Simulation summary

crystal & case & method & spin moment inside the atomic spheres of the fluorine at 5.96 fs [μ_B] & spin moment inside the atomic spheres of the fluorine at 12.88 fs [μ_B] & spin moment inside the atomic spheres of the fluorine at 21.25 fs [μ_B] & spin moment inside the atomic spheres of the fluorine at 30.25 fs [μ_B] & spin moment inside the atomic spheres of the fluorine at 42.25 fs [μ_B] & spin moment inside the atomic spheres of the fluorine at 57.25 fs [μ_B] \\
\hline
p(2×2)-reconstructed Si(100) slab (initially adsorbate-free, tilted dimers) with HF added at an areal density of 6.8 nm⁻² & recoil ejection of F from the surface, 8.629 eV F recoil perpendicular to and away from the surface, outermost site, 1 F–Si surface bond, cell area 1.18 nm², 0 K, one run & r2SCAN molecular dynamics & 0.00 & 0.00 & 0.00 & 0.39 & 0.50 & 0.56 \\